Calculated properties

formula; symmetry; case; theory; remark; step dipole moment per repeat unit (positive when it reduces the work function) [D]
W; No. 229; step along [1-11] on the (110) surface, obtained from the unreconstructed stepped (6 5 -1) surface with single-layer steps and 14.2 Å terraces; LDA on rescaled PBEsol geometries; such dipoles came out smaller than the few measured ones; 0.143
Al3Sc; -; A step (close-packed, with a square microfacet) on the (111) surface, L12 structure, unreconstructed, one layer high, from the vicinal (223) surface with terraces 11.6 Å wide, lowest-energy edge termination in PBEsol at midway chemical potentials, whose least coordinated atom is Sc with 7 neighbours, with 0.33 more Sc atoms per period than the crystal and its terraces would have; RPBE on rescaled PBEsol geometries; such dipoles came out smaller than the few measured ones; 0.538
Mo; Im-3m; step along [1-11] on the (110) surface, unreconstructed, one layer high, from the vicinal (4 3 -1) surface with terraces 8.9 Å wide; RPBE on rescaled PBEsol geometries; such dipoles came out smaller than the few measured ones; 0.156
TiN; No. 225; step along [010] on the (100) surface, obtained from the unreconstructed stepped (301) surface with single-layer steps and 6.3 Å terraces; r2SCAN+rVV10 on rescaled PBEsol geometries; "rough, as it depends on the slab's thickness; such dipoles came out smaller than the few measured ones"; -0.023
CoSi2; -; B step (close-packed, with a triangular microfacet) on the (111) surface, fluorite structure, unreconstructed, terrace ending in a whole Si-Co-Si layer, one layer high, from the vicinal (553) surface with terraces 14.1 Å wide, second lowest-energy edge termination in PBEsol at midway chemical potentials, whose least coordinated atom is Si with 4 neighbours, with 1 more Si atom per period than the crystal and its terraces would have; DFT-PBEsol; "rough, as it depends on the slab's thickness; such dipoles came out smaller than the few measured ones"; -0.014
Ru; No. 194; step along [0001] on the (10-10) surface, (2-1-10) vicinal slab, no reconstruction, step height 1 layer, terrace width 4.0 Å, short first interlayer spacing on the terrace, lowest-energy step-edge termination (PBEsol), minimum coordination number 7 at Ru; DFT-PBEsol; such dipoles came out smaller than the few measured ones; 0.198
Ta; Im-3m; step along [1-10] on the (110) surface, unreconstructed, one layer high, from the vicinal (9 9 -2) surface with terraces 14.8 Å wide; DFT-PBEsol; such dipoles came out smaller than the few measured ones; 0.599
Rh; No. 225; step along [011] on the (100) surface, obtained from the unreconstructed stepped (5 -1 1) surface with single-layer steps and 6.7 Å terraces; r2SCAN+rVV10 on rescaled PBEsol geometries; such dipoles came out smaller than the few measured ones; 0.106
NiSi2; -; A step (close-packed, with a square microfacet) on the (111) surface, fluorite-type, stepped (223) surface, no reconstruction, full Si-Ni-Si terrace termination, terrace width = 15.4 Å, step height = 1 layer, minimum-energy edge (PBEsol, mid-range μ), CN_min = 5 (Si), stoichiometric; DFT-PBEsol; such dipoles came out smaller than the few measured ones; -0.320
Ir; No. 225; A step (close-packed, with a square microfacet) on the (111) surface, obtained from the unreconstructed stepped (223) surface with single-layer steps and 11.0 Å terraces; DFT-PBEsol; such dipoles came out smaller than the few measured ones; 0.143
RuAl; Pm-3m; step along [1-11] on the (110) surface, unreconstructed, one layer high, from the vicinal (3 2 -1) surface with terraces 6.1 Å wide; LDA on rescaled PBEsol geometries; such dipoles came out smaller than the few measured ones; 0.101
Al; No. 225; B step (close-packed, with a triangular microfacet) on the (111) surface, obtained from the unreconstructed stepped (221) surface with single-layer steps and 8.2 Å terraces; RPBE on rescaled PBEsol geometries; "rough, as it depends on the slab's thickness; such dipoles came out smaller than the few measured ones"; -0.011
WSi2; -; step along [3-31] on the (110) surface, C11b structure, unreconstructed, one layer high, from the vicinal (2 1 -3) surface with terraces 3.4 Å wide; DFT-PBEsol; such dipoles came out smaller than the few measured ones; 0.027
Cu; No. 225; open step along [11-2] on the (111) surface, obtained from the unreconstructed stepped (465) surface with single-layer steps and 12.6 Å terraces; DFT-PBEsol; such dipoles came out smaller than the few measured ones; 0.275
NiAl; No. 221; step along [010] on the Al-ended (100) surface, unreconstructed single-layer step, vicinal (301) surface, terrace width 8.6 Å, most stable edge termination in PBEsol at mid-range chemical potentials, lowest-coordinated atom 8-fold Al, deficit of 0.5 Al atoms per period relative to bulk plus terraces; r2SCAN+rVV10 on rescaled PBEsol geometries; such dipoles came out smaller than the few measured ones; -0.181
Co; P63/mmc; close-packed steps (A and B in turn) on the (0001) surface, unreconstructed, one layer high, from the vicinal (01-18) surface with terraces 8.5 Å wide, mean of two alternating steps; DFT-PBEsol; such dipoles came out smaller than the few measured ones; 0.193